Simulation summary

Compound  Symmetry  Case  Theory  Remark  Result
H-saturated Si(100)-2×1 (two H per dimer, one on each Si)  -  band of the rock of CH3 bonded to C (mixed with the rock of CH2 bonded to two C; twist of CH2 bonded to two C; one mode per cell) at the reacting site after the step Si-H* + Ru(EtCp)(dmpd) → Si-Ru(EtCp)* + Hdmpd (dmpd = 2,4-dimethylpentadienyl), 1.2 nm² cell  r2SCAN+rVV10  the product may have lower forms  relative weight of the specified vibration in the band 40 %
clean (-111) surface of HfO$_2$ in the monoclinic phase  -  band of the torsion of CH3 bonded to N (the 3rd highest in wavenumber of 3 such; one mode per cell) at the reacting site after the step SiMe2(NMe2)2 → SiMe2(NMe2)* + NMe2*, 1.3 nm² cell  r2SCAN+rVV10  the product may have lower forms; less sure, as it couples to atoms that were held  relative weight of the specified vibration in the band 45 %
SnF4(001)  -  reaction Sn(CH3COO)2* + 2 F* → Sn vacancy + SnF2(CH3COO)2(g) at a top Sn atom (originally bonded to 6 F), 1.65 nm² cell  HSE06-D3(BJ)//r2SCAN+rVV10  not checked against measurements  desorption energy of the etching product 3.37 eV
bare InP(110)  -  surface P atom (bonded to 2 F and N of the adsorbate; 0.8 Å above the adsorbate-free surface's top heavy atom) beside reacted NF3 (split into N (on In and P), 2 × F (on P) and F (on In)), coverage 0.68 per nm²  r2SCAN+rVV10  other products may be lower  shortest P–F bond length to the adsorbate 1.62 Å; longest surface–adsorbate P–F bond 1.63 Å; bond length between surface P and adsorbate N 1.66 Å
amorphous oxide with a metal composition of In:Ga:Zn = 2:1:3  -  O atom (bonded to 1 In, 1 Ga and 1 Zn; 3.95 Å from the defect) at interstitial H (charge -1; as a hydroxyl; nearest metals Zn at 2.5 Å, Ga at 2.7 Å, Zn at 2.7 Å, In at 2.9 Å and In at 2.9 Å)  r²SCAN  not checked against measurements; a learned potential made the glass; it may ionize in a larger cell; metals trap two of the electrons, and in HSE06 such forms are almost never as stable as charge +1; includes a lasting rearrangement of the glass; without the cell's charged background, about 0.2 eV higher per unit of positive charge; with the core hole its sign may differ  O 1s BE shift (initial state only) vs. mean O BE of the defect-free film -0.15 eV; defect-induced initial-state shift in the O 1s binding energy of the same atom -0.35 eV
Pt(acac)2 + Cl → Pt(CH$_3$C(O)CHC(CH$_2$)O)(acac) + HCl in the gas phase  -  acac: acetylacetonate  PBE0-D3(BJ)//ωB97X-D3(BJ)  the same calculation in ωB97M-V missed its lab check on activation energies  298 K activation enthalpy for the doublet channel measured from the separated-reactant asymptote -36.4 kJ/mol
surface-bound AlH(CH$_3$)$_2$ on aluminum-terminated Ni$_2$Al$_3$(10-11)  -  -  rev-vdW-DF2  this method missed its lab check  E$_{ad}$ (negative = bound) -1.83 eV; E$_{form}$ (ref. Al(s), CH$_4$(g), H$_2$(g)) -0.04 eV
Ge-Si bond oxidation intermediate of GeH(OH)$_2$-SiH$_3$ (cluster model of SiGe) with ClO⁻ in aqueous solution  -  3 further explicit waters, etchant at 1 mol/L, multistep oxidation; at this point: with the bond whole  ωB97M-V/SMD//B3LYP-D4  -  Ge-Si WBO (bond to leaving group) 0.70; q$_{IAO}$(central Ge) 0.78 e; partial charge on the leaving silicon from intrinsic atomic orbital analysis 0.67 e
outward H diffusion step at the Ti$_5$Si$_3$(0001) surface terminated by Si and Ti  -  2.1 H atoms/nm², from its most stable site 2.15 to 4.3 Å deep to that up to 2.15 Å deep  BEEF-vdW on rescaled rev-vdW-DF2 geometries  not checked against measurements  zero-point-exclusive overall barrier height 0.41 eV
amorphous In-Ga mixed oxide with a molar In-to-Ga ratio of 1:5  -  O atom (bonded to 2 In and 2 Ga at 1.90 to 2.32 Å), defect-free, quenched sample 4  HSE06 on r2SCAN geometries  such values missed their lab check; a learned potential made the glass  ¹⁷O C_Q 2.28 MHz
tetragonal GeO$_2$  -  mercury-on-germanium substitution, net spin 2 μB at charge 0 and 1 μB at charge -1  r²SCAN  such values missed their lab check  ΔE$_{rel}$ at q = 0, initial geometry q = -1 0.72 eV; S (q = 0, from the q = -1 geometry) 10; effective vibrational quantum ħΩ at charge 0 along the generalized coordinate Q between charge states 0 and -1 61 meV; ΔE$_{rel}$ at q = -1, initial geometry q = 0 0.77 eV; S (q = -1, from the q = 0 geometry) 10; effective vibrational quantum ħΩ at charge -1 along the generalized coordinate Q between charge states 0 and -1 65 meV
cubic TiN  Fm-3m  cleavage fracture on a (100) plane decorated with Cu_Ti substitutional defects, 2.79 Cu per nm² or 1 per 4 primitive cells of the plane, neutral cell, cut between atomic planes 2.12 Å apart, with Ti and N outermost on both sides, with Cu on the relaxed surface after cleaving  r²SCAN  -  q$_{Bader}$(Cu) 0.73 e; d$_{min}$(Cu-N) 2.052 Å; Cu height above the topmost host atom 0.18 Å
zinc-blende GaSb  -  antimony vacancies, charge +1  r2SCAN + T-matrix  not checked against measurements; the defect's scattering is probably a little low; a charged defect's resonance can depend on the cell's size; a lower structure may have been missed; this charge state may not be the stable one  f$_{res}$,min from the phonon scattering phase shifts, sharp or broad resonance 1.3 THz
gas-phase DEA to Sc(iPr)Cl$_2$ giving ScCl$_2$⁻ + the isopropyl radical  -  -  CCSD(T)//ωB97X-D3(BJ)  not checked against measurements; spin-contaminated  thermochemical threshold at 0 K 1.33 eV
hexagonal Co  P6$_3$/mmc  F–vacancy complex, ferromagnetic, F next to 9 Co  r2SCAN on rescaled RPBE geometries  not checked against measurements; this functional tends to overestimate metals' moments  ZPE-uncorrected E$_{bind}$(F_i–vacancy) with attraction taken as positive 2.74 eV; ZPE-corrected binding energy E$_b$ between interstitial F and the vacancy (RPBE ZPE, positive when binding is favourable) 2.79 eV
the reaction HCOOH* → COOH* + H* on Ir(111) precovered with 7.8 CO per nm²  -  1.03 nm² cell  harmonic transition-state theory on RPBE//rev-vdW-DF2  the layer rearranges into a higher form than its reference, and a lower one may exist; the saddle is mainly another motion than the bond's breaking  base-10 logarithm of the per-site reverse rate constant in s⁻¹ at 300 °C and unit coverages 3.9
pristine GaN(10-10)  -  S atom (in F3S; bonded to 3 F, and to N of the surface) of reacted SF6 (split into F3S (on N), F (on N) and 2 × F (on Ga)), coverage 1.01 per nm²  r2SCAN ΔSCF on r2SCAN+rVV10 geometries  not checked against measurements; other products may be lower; less sure, as electrons probably drifted into a level that the hole pulls down  ΔE$_B$(S 2p3/2) relative to S bound to 6 F in SF$_6$(g) -7.03 eV; screening contribution to the S 2p3/2 binding energy shift with respect to S bound to 6 F atoms in gaseous SF$_6$ -2.83 eV
amorphous In-Zn oxide (In:Zn = 1:1)  -  O atom (bonded to 2 In and 2 Zn; 2.43 Å from the defect) at an O vacancy (charge +2; the missing O was bonded to 2 In and 2 Zn; nearest metals In at 2.1 Å, In at 2.2 Å, Zn at 2.4 Å, Zn at 2.7 Å and Zn at 3.3 Å)  r²SCAN  such values missed their lab check; a learned potential made the glass  ¹⁷O C_Q 2.27 MHz; η (EFG) 0.84
alpha-Al$_2$O$_3$  -  yttrium-on-aluminum substitution next to a carbon-on-oxygen substitution, charge +3, C1 symmetry, local vibrational mode: the highest of 2, mainly a stretch of O-C  r²SCAN  -  mode kinetic energy fraction on the defect C 0.68; fraction of the mode's kinetic energy on one O atom 1.41 Å from the defect C atom 0.25; fraction of the mode's kinetic energy on one O atom 1.44 Å from the defect C atom 0.03; vibration angle of the defect's C atom with respect to the c-axis 34 °
fluorinated m-ZrO$_2$(-111), F areal density 18.0 × 10¹⁴ cm⁻²  -  reaction Zr(CH3)3* + F* + CH4(g) → Zr(CH3)4* + HF(g) at a top Zr atom (originally bonded to 6 F; already out on the surface, 6.4 Å from its lattice site), in a rebuilt form of the surface, 1.33 nm² cell  ωB97M-V//r2SCAN+rVV10  not checked against measurements; the surface has many rebuilt forms, and lower ones may exist; the surface is metastable, as it has a lower form  reaction energy of ligand uptake 3.21 eV
Si_Mg-doped MgZnO$_2$ (Pmc21) at 6.25% site fraction, 1.3×10²¹ Si/cm³  -  ordered alloy, periodic array of neutral dopants, at the undoped r2SCAN lattice, no spin-orbit coupling  TASK on r2SCAN geometries  not checked against measurements  VBM energy of the doped crystal relative to the pristine VBM, after alignment at the host cores -0.060 eV; spectral weight retained by the valence band edge 87 %; Si contribution to the valence band maximum 0.1 %; doping-induced conduction band edge shift (aligned at the host cores) -0.315 eV; CBM spectral weight 96 %; silicon character of the conduction band edge 1.3 %
H_i near the Si$_3$N$_4$/GaN interface, both polar faces of GaN  -  4.9 Å into the GaN from interface 2, the N face, (000-1), of GaN against Si3N4, bonded to 1 N at charge +1, bonded to 3 Ga at charge -1  r²SCAN  one site in one model; a metastable level in HSE06; the same calculation in HSE06 missed its lab check  (0/-1) charge transition level above the VBM of GaN 1.48 eV
amorphous oxide with a metal composition of In:Ga:Zn = 1:3:6  -  Zn atom (with a share of the trapped electrons; neighbours O at 1.91 and 1.91 Å; nearest metal Ga at 2.45 Å; 1.52 Å from the defect) at an O vacancy (charge 0; the missing O was bonded to 1 Ga and 3 Zn; nearest metals Zn at 1.5 Å, Ga at 1.6 Å, Zn at 2.0 Å, Zn at 2.7 Å and Zn at 3.5 Å)  r²SCAN  not checked against measurements; a learned potential made the glass; with the core hole its sign may differ  Zn 1s BE shift (initial state only) vs. mean Zn BE of the defect-free film 1.05 eV; defect-induced initial-state shift in the Zn 1s binding energy of the same atom 0.38 eV
a Ge dangling bond (backed by three Ge) with added OH near the interface of GeO2 on Ge(001)  -  1.4 Å into the Ge from interface 2  r²SCAN  one site in one model; the passivant also bonds to other atoms; its depth differs with its charge; this method missed its lab check  O-H bond length, charge state 0 0.987 Å; harmonic O-H stretch wavenumber, charge state 0 3288 cm⁻¹; anharmonic ν(O-H), q = 0 2963 cm⁻¹; harmonic O–²H stretching frequency, charge state 0 2394 cm⁻¹; anharmonic O-D stretch wavenumber at charge state 0 2224 cm⁻¹
perovskite-type SrZrO$_3$/BaZrO$_3$ superlattice with (111) interfaces  -  1 and 1 cation planes in turn, stress-free, space group Pmn21, pseudocubic axes a ≤ b ≤ c, single domain at 0 K and fixed strain  r2SCAN+rVV10 with PBEsol's Born charges and ε∞  not checked against measurements; the cell is polar, so this may be a frozen ferroelectric's response  out-of-plane dielectric constant between fields of ±1 MV/cm 43.6; P(1 MV/cm) − P(0) normal to the layers 3.78 μC/cm²; energy storage density at 1 MV/cm perpendicular to the layers 1.91 J/cm³
gaseous OsF  -  name: osmium monofluoride  binary-encounter-Bethe (BEB) theory on G0W0 levels//ωB97X-D3(BJ)  not checked against measurements  maximum total EI cross section 8.11 Å²; electron energy at the peak of the ionisation cross section 74 eV
aqueous conversion of [Co(C2H5O7P2)(H2O)3] (octahedral, quintet, ligand bound by 1 alcohol O and 2 phosphoryl O, protonated at phosphoryl O ×2) to [Co(C2H5O7P2)(H2O)3] (octahedral, singlet, ligand bound by 1 alcohol O and 2 phosphoryl O, protonated at phosphoryl O ×2)  -  ligand, in any protonation state: 1-hydroxyethane-1,1-diphosphonate  LC-ωPBE-D3(BJ)/SMD//B3LYP-D4 with no outer waters  not checked against measurements; a ligand is largely a radical, so the oxidation state is only formal  standard Gibbs energy change (ΔG°, 25 °C) 4.1 kJ/mol
amorphous oxide with a metal composition of In:Ga:Zn = 4:1:1  -  O atom (of a hydroxyl; neighbours Ga at 2.05 Å (which has 6 O), In at 2.26 Å (5 O), In at 2.34 Å (6 O); H at 0.991 Å; 0.99 Å from the defect) at interstitial H (charge +1; as a hydroxyl; nearest metals Ga at 2.7 Å, In at 2.7 Å, In at 2.8 Å, In at 2.9 Å and In at 3.0 Å)  LAK ΔSCF on r2SCAN geometries  a learned potential made the glass; includes a lasting rearrangement of the glass; without the cell's charged background, about 0.2 eV higher per unit of positive charge  core-electron binding energy shift ΔCEBE of O 1s from the O mean in the defect-free film 1.83 eV
cleavage of SiH$_2$Cl$_2$* into SiH$_2$Cl* and Cl* on CsCl-structured RuSi(110) with Ru/Si termination and 14.4 preadsorbed Si per nm²  -  0.97 nm² cell  optB88-vdW//rev-vdW-DF2  not checked against measurements; the surface itself rearranges  reaction energy with each species adsorbed separately -0.60 eV
amorphous Ga2O3  -  Ga atom (bonded to 5 O; 3.64 Å from the defect) at an O vacancy with one H 2.3 Å away (charge -1; as H on metal; the missing O was bonded to 3 Ga; the metals nearest to the vacant site are Ga at 1.0 Å, Ga at 1.7 Å, Ga at 3.0 Å, Ga at 3.5 Å and Ga at 3.6 Å)  LAK on r2SCAN geometries  such values missed their lab check; a learned potential made the glass; metals trap two of the electrons; includes a lasting rearrangement of the glass  NQCC C_Q for Ga-71 -8.9 MHz
gas-phase ligand exchange Mo((CH3)3CN)2(N(CH3)2)2 + Al(CH3)3 → Mo((CH3)3CN)2(N(CH3)2)(CH3) + Al(N(CH3)2)(CH3)2  -  -  PBE0-D3(BJ)//ωB97X-D3(BJ)  not checked against measurements  ΔH$_{rxn}$ at 298 K -20.6 kJ/mol
wurtzite-structure ZnS with 16.7% of its cation sites occupied by Cd  -  stress-free, one quasi-random Zn40Cd8S48 cell  r²SCAN  the same calculation in HSE06 missed its lab check  calculated energy band gap (counting any defect levels) 2.49 eV